Calculated properties

Calculations on the reaction Ru(CH2CHCHCH2)(PhEt)* → Ru(CH2CHCHCH2)* + PhEt* on Ru(10-15) precovered with 11.8 H per nm² (1.69 nm² cell, PhEt: ethylbenzene) with harmonic transition-state theory on r²SCAN+rVV10//rev-vdW-DF2 (remark: the same calculation in rev-vdW-DF2 missed its lab check on clean surfaces' barriers; may be too fast, as any rise to the separated fragments isn't counted) yield a log₁₀ of the reaction probability per gas-surface collision at 300 °C, without blocking by the layer of 0.0.

Calculations on calcium diffusing by the vacancy mechanism in NbC (No. 225) (occupying the Nb lattice site, associated with a missing Nb atom) with optB86b-vdW on r²SCAN geometries (remark: the same calculation in r2SCAN missed its lab check) yield an Ea for diffusion at constant cv of 5.19 eV.

With rev-vdW-DF2, we obtain for the band of the Ga-N stretch of N bonded to three Ga and Hf (mixed with the symmetric Hf-N stretch of N bonded to three Ga and Hf; the higher in wavenumber of 2 such; one mode per cell) at the reacting site after the step HfCl4 → HfCl3* + Cl* on uncovered GaN(10-10) (1.0 nm² supercell) (remark: the product may have lower forms) an average bond length for the stretching mode of 1.987 Å.

Calculations on the reactant complex of the gas-phase abstraction Rh(Me-amd)(CO)2 + NH2 → Rh(CH3NC(CH3)NCH2)(CO)2 + NH3 (doublet; Me-amd: N,N'-dimethylacetamidinate) with PBE0-D3(BJ)//ωB97X-D3(BJ) (remark: not checked against measurements) yield an enthalpy minus the summed enthalpies of the isolated reactants, all at 298 K of -25.0 kJ/mol.

Calculations on Ga-doped, O-deficient tetragonal Hf0.25Zr0.75O2 (P42/nmc) with Ga on 12.5% of cation sites and compensating vacancies on 3.12% of O sites (no applied stress, one SQS realization with cell contents Zr21Hf7Ga4O62) with DFT (PBEsol) (remark: the same calculation in r2SCAN+rVV10 missed its lab check; the polar phase is strongly distorted; the tetragonal cell is distorted, and is tetragonal only on average) yield an energy difference from the polar Pca2_1 phase, E − E(Pca2_1) of -34.4 meV per formula unit.

With HSE06+rVV10 on r²SCAN+rVV10 geometries, we obtain for one Ga atom on a free-standing trigonal-prismatic (1H) WSe2 monolayer missing two adjacent Se atoms from its upper face (deposited from above, final relaxed position, 79 atoms in the periodic sheet) a highest occupied level relative to vacuum on the atom side of -5.43 eV and a LUMO energy relative to the vacuum level on the atom's side of -4.46 eV.

With rev-vdW-DF2, we obtain for CH2C(CH)N adsorbed on Al/Cu-terminated θ-CuAl2(101) (remark: this method missed its lab check) a ΔEf (vs. CH4(g), NH3(g), H2(g)) of 3.15 eV.

Calculations on conversion of one W(CH3)6(g) with 6 HCOOH(g) to W(s), releasing 12 CO(g) and 15 H2(g) with r²SCAN+rVV10//rev-vdW-DF2 (remark: this method missed its lab check, putting depositions too far uphill) yield an electronic reaction energy ΔEr of 15.83 eV, a Gibbs free energy of reaction at 200 °C and 1 bar partial pressure of each gas of -0.11 eV, a Gibbs free energy of reaction at 300 °C and 1 bar partial pressure of each gas of -2.74 eV and a Gibbs free energy of reaction at 400 °C and 1 bar partial pressure of each gas of -5.38 eV.

With CCSD(T)//ωB97X-D3(BJ), we obtain for the gas-phase dissociative ionization e⁻ + PGMEA → CH3OCH2CH(CH3)OCO + CH3⁺ + 2 e⁻ (parent molecule: 1-methoxy-2-propyl acetate) a thermodynamic threshold energy at 0 K of 13.80 eV.

Calculations on a defect pair of substitutional sulfur on the oxygen site and a vacancy on the oxygen sublattice (S_O–V_O) in monoclinic HfO2 (No. 14) (on O bonded to 3 Hf at 2.08 Å on average and O bonded to 3 Hf at 2.08 Å on average, magnetization 1 μB per cell at charge +3 and 0 μB per cell at charge +2, not the lowest-energy form at charge +2) with HISS (remark: it has rearranged away from the named sites; one charge is never the lowest (negative U); such values missed their lab check) yield a full width at half maximum of the emission band at 0 K for electron capture at charge +3 of 0.60 eV.

With DD-r²SCAN, we obtain for a defect pair of substitutional sulfur on the oxygen site and fluorine at an interstitial site (S_O–F_i) in α-quartz SiO2 (lowest-energy configuration for each charge state) (remark: not checked against measurements) a (0/−1) CTL above the VBM of 5.53 eV, a pressure coefficient of ε(0/-1) − EV of -1 meV/GPa and a pressure coefficient of the (0/-1) transition level relative to the conduction band, as depth below the CBM of 130 meV/GPa.

Calculations on oxygen at an interstitial site (O_i) in BiSbTe3 (No. 10) (alloy with an ordered atomic arrangement) with r²SCAN+rVV10 yield a Q_Bader(O), q = 0 of -1.22 e and a Q_Bader(O), q = -2 of -1.24 e.

With PBE0-D3(BJ)//ωB97X-D3(BJ), we obtain for the exchange reaction NbH3Cl2(g) + BH3(g) → NbH4Cl(g) + BH2Cl(g) (remark: not checked against measurements) a ΔH of reaction at 298 K of 109.4 kJ/mol.

Calculations on As on Mg's site in MgZn7Se8 (F-43m) (an ordered alloy, with the pure elements as reservoirs) with hybrid DFT (HSE06) (remark: not checked against measurements) yield a ΔHf (EF = E_VBM + Eg/2) of 4.04 eV, a lowest-formation-energy charge state at midgap of 1 e, an energy of formation for net charge +2 with the electron chemical potential at the VBM of 2.46 eV, an energy of formation for net charge +1 with the electron chemical potential at the VBM of 2.79 eV, an energy of formation for net charge 0 with the electron chemical potential at the VBM of 4.67 eV and an energy of formation for net charge -1 with the electron chemical potential at the VBM of 6.95 eV.

With PBEsol on HSE06 geometries, we obtain for a defect pair of substitutional hafnium on the aluminum site and substitutional lithium on the aluminum site (Hf_Al–Li_Al) in w-AlN (charge 0, spin 1/2, about C1 symmetry, nucleus: Li with 4 N at 1.92 to 2.26 Å, part of the defect, 2.26 Å from the atom with the most spin) a ⁷Li isotropic hyperfine coupling constant of -5.86 MHz, a ⁷Li dipolar hyperfine coupling T (A∥ = a_iso + 2T) of 2.67 MHz, an e²qQ/h for ⁷Li of -0.26 MHz and a net unpaired spin inside the atomic Voronoi polyhedron of 0.029 electrons.

Calculations on Pd on Ge's site in rutile GeO2 (P42/mnm) (in its lowest form at each charge) with DFT (r2SCAN) (remark: not checked against measurements) yield a lowest principal elastic dipole moment at charge 0 (positive sign: defect expands the lattice) of 4.7 eV, a middle principal value of the elastic dipole tensor Pij at q = 0 (positive = expands the crystal) of 5.5 eV and a largest principal value of the elastic dipole tensor in charge state 0 (positive for lattice expansion) of 10.5 eV.

Calculations on gold at an interstitial site (Au_i) in bixbyite Sc2O3 with DD-RSH-CAM (remark: a lower state may be missing; spin-orbit coupling matters here, and is left out; less sure for a partly filled d or f shell; a charge may not be stable; the host's gap may be too wide; this method missed its lab check) yield a (+4/+3) CTL above the VBM of 1.23 eV and a (+4/+3) CTL below the CBM of 6.05 eV.

With RPBE, we obtain for Pd_5 on O-terminated TiN(111), O filling every site of the next N layer (putative global minimum, unreacted with the surface) (remark: the same calculation in r2SCAN+rVV10 missed its lab check; an idealized termination) an Eb = [n E_adatom/slab − E_cluster/slab − (n − 1) E_slab]/n of 0.80 eV, a detachment energy of one atom to an isolated adatom of 0.88 eV, an Eb/n relative to isolated gas-phase atoms (positive = bound) of 1.65 eV and an energy to split into supported clusters of 3 and 2 atoms of 2.50 eV.

Calculations on the Al(acac)I2 adsorbate on Al-terminated Ni2Al3(10-11) (acac: acetylacetonate) with rev-vdW-DF2 (remark: this method missed its lab check on binding energies; some starts fell apart, so it may be short-lived) yield a free energy of adsorption with harmonic vibrational contributions at 200 °C and 10 Pa of -1.34 eV, a free energy of adsorption with harmonic vibrational contributions at 300 °C and 10 Pa of -1.01 eV and a free energy of adsorption with harmonic vibrational contributions at 400 °C and 10 Pa of -0.68 eV.

With HSE06 ΔSCF on r²SCAN geometries, we obtain for hydrogen at an interstitial site (H_i) in zinc blende ZnS (charge +1, atom: S with 1 H at 1.35 Å and 3 Zn at 2.40 to 2.41 Å, 1.3 Å from the defect) (remark: such values missed their lab check, which had only other elements) a S 2p binding energy shift with respect to the pristine bulk of 1.76 eV.

Calculations on Hf migration by the vacancy mechanism in NbB2 (P6/mmm) (on Nb's site, paired with a vacancy of Nb) with optB86b-vdW on r²SCAN geometries (remark: the same calculation in r2SCAN missed its lab check) yield an Ea for diffusion at constant cv of 6.18 eV.

With HSE06 on r²SCAN geometries, we obtain for diamond (Fd-3m) with Te on 0.781% of the C sites (1.4×10²¹ cm⁻³) (periodic array of neutral dopants, at the undoped r2SCAN lattice, site symmetry 3m, no spin-orbit coupling) (remark: not checked against measurements; another form is close in energy, and other methods may prefer it; other states lie between the host-like edges) a calculated ΔEg on doping (host-like band edges) of -0.101 eV and a calculated E_LUMO − E_HOMO of the doped cell over the sampled k-points of 0.944 eV.

With r²SCAN+rVV10, we obtain for the reaction In-O + HCl → In-Cl + H-O of one molecule with one In-O bond in a-In2O3 (for one 2.24 Å bond chosen as representative, with 6 O around the In under attack and 4 In around the leaving O, at 90°, 110° and 167° to the bond) (remark: a learned potential made the glass; other bonds change too; the molecule falls apart with no barrier; includes a lasting rearrangement of the glass) a ZPE(products) − ZPE(free reactant molecule) − ZPE(empty glass) of 0.19 eV.

With transition-state theory with Eckart tunneling on r²SCAN-D4//ωB97X-D3(BJ), we obtain for HfI4 + H2O2 → Hf(OOH)I3 + HI (gas-phase protonolysis) (remark: the same calculation in ωB97M-V missed its lab check on rates) a base-10 logarithm of the limiting high-pressure rate constant k∞ in cm³ molecule⁻¹ s⁻¹ at 100 °C of -13.0, a base-10 logarithm of the limiting high-pressure rate constant k∞ in cm³ molecule⁻¹ s⁻¹ at 200 °C of -13.2, a base-10 logarithm of the limiting high-pressure rate constant k∞ in cm³ molecule⁻¹ s⁻¹ at 300 °C of -13.3 and a base-10 logarithm of the limiting high-pressure rate constant k∞ in cm³ molecule⁻¹ s⁻¹ at 400 °C of -13.3.

With ωB97X-D3(BJ), we obtain for the exchange reaction Mo(CH2CHCH2)4(g) + AlH3(g) → MoH(CH2CHCH2)3(g) + AlH2(CH2CHCH2)(g) a first reactant's reacting Mo–C bond length of 2.29 Å, a Mo–C Mayer bond order in the first reactant (reacting bond) of 1.93, a Mo partial charge in the first reactant (Hirshfeld scheme) of 0.48 e, a d(Al–H) of the reacting bond in the second reactant of 1.59 Å, a MBO of the reacting Al–H bond in reactant 2 of 0.95 and a Hirshfeld atomic charge q(Al) in the second reactant of 0.49 e.

With r²SCAN on r²SCAN+rVV10 geometries, we obtain for a C atom (bonded to 3 H and N; C-N 1.45 Å; one of 4 alike) of intact adsorbed Sn(NMe2)4 on bare C54-TiSi2(001) (coverage 0.64 per nm²) (remark: the thin slab distorts; the surface is metastable, as it has a lower form; partly dissociated, with a bond stretched by over 18%; at best metastable, as a reacted form is lower; the hole is probably overscreened in this small cell; a charge-transfer final state, so the main line may lie higher) a Bader charge on C in the core-hole state, including the charge of the hole of -0.72 e and an adsorbate Bader electron gain in the core-hole state (overstates charge transfer) of 0.56.

With ωB97M-V with measured sublimation enthalpies, we obtain for the reaction 1/3 [CuCl]3(g) + 1/2 SiH4(g) → Cu(s) + 1/2 SiCl2(g) + H2(g) (remark: this method missed its lab check) an enthalpy of reaction at 298 K of -0.13 eV.

With DFT (r2SCAN), we obtain for a Ga atom (bonded to 5 O; to 4 O without the defect; 2.29 Å from the defect) at interstitial H (charge +1; as a hydroxyl; nearest metals Ga at 2.3 Å, In at 2.7 Å, In at 2.7 Å, In at 2.9 Å and In at 2.9 Å) in amorphous In-Ga-Zn oxide (In:Ga:Zn = 3:1:2) (remark: not checked against measurements; a learned potential made the glass; includes a lasting rearrangement of the glass; without the cell's charged background, about 0.2 eV higher per unit of positive charge; with the core hole its sign may differ) an initial-state Ga 1s binding energy relative to the average for gallium in the defect-free film of -0.14 eV and an initial-state Ga 1s core-level shift (CLS) from the same atom's binding energy in the pristine structure of 0.01 eV.

Calculations on a Ga atom (bonded to 4 O; 3.23 Å from the defect) at interstitial H (charge +1; as a hydroxyl; nearest metals Zn at 2.5 Å, In at 2.5 Å, Ga at 2.7 Å, In at 2.7 Å and In at 2.9 Å) in In-Ga-Zn oxide (amorphous, 2:1:1 metal atomic ratio) with HSE06 on r²SCAN geometries (remark: such values missed their lab check; a learned potential made the glass; includes a lasting rearrangement of the glass) yield a ⁷¹Ga quadrupole coupling C_Q (eQV_zz/h) of 19.5 MHz.

With rev-vdW-DF2, we obtain for a single Mg adatom on one-layer MoTe2 (remark: the same calculation in r2SCAN+rVV10 missed its lab check on metal adatoms) an Eb of the adatom relative to the free atom (negative = bound) of -0.295 eV.

Calculations on Rh_Co in CoSi2(110) (Co/Si-terminated, site depth 3.8 Å) with RPBE on rescaled rev-vdW-DF2 geometries (remark: the same calculation in rev-vdW-DF2 missed its lab check on pure metals) yield a formation energy of substitutional Rh on the Co site, referenced to solid Rh and ferromagnetic solid Co of -0.06 eV.

Calculations on substitutional manganese on the silicon site (Mn_Si) in zinc blende SiGe (No. 216) (an ordered alloy, charge 0, spin 3/2, about C3v symmetry, nucleus: Mn with 4 Ge at 2.45 to 2.51 Å, part of the defect and with the most spin) with PBEsol on HSE06 geometries (remark: not checked against measurements; may be spin-contaminated; sensitive to the k-mesh; rough, as it's sensitive to the k-mesh) yield a nuclear quadrupole coupling constant of ⁵⁵Mn of -51.8 MHz.